Calculated properties

evGW0 gives Mg2ZnO3 (Immm, no. 71) a calculated electronic band gap of 5.98 eV. r2SCAN+rVV10 gives Zn4Se3F2 (I41/amd, no. 141) a total magnetic moment per atom of 0.00 Bohr magnetons per atom. r2SCAN predicts that Nb2Fe2CoSi (Cmcm, no. 63) has a largest local moment of 2.49 μ_B, a saturation magnetization of 0.00 T, an absolute DOS spin polarization at EF of 0.00 % and a FM stabilisation energy against the most favourable competing order of -8 meV per magnetic atom. the study of a defect (r2SCAN+rVV10, against HSE06's band edges) gives Si_P in alpha′-P4Se3 (Pnma, no. 62) an energy of formation of the defect with the Fermi energy at the gap centre, in the growth limit that favours it of 2.04 eV. r2SCAN predicts that the (100) facet of Ta3Be2Si (Fd-3m, no. 227) has a vacuum work function of 4.52 eV. r2SCAN predicts that the (0001) surface of Mg3Cu3Be (P3m1) (slab: large) has an energy of chlorine adsorption with the regularized-restored SCAN (r²SCAN) functional of -1.98 eV, an OH adsorption energy (r2SCAN) of -1.86 eV and an E_ads(Cl) − E_ads(OH) (r²SCAN) of -0.12 eV. r2SCAN gives MgZr8Al2Pb3SnN4 (Pm, no. 6) a formation enthalpy of -0.98 eV atom⁻¹. r2SCAN predicts that HgTiO3 (R3c) has a shear modulus of 62 GPa and a tensile modulus of 164 GPa.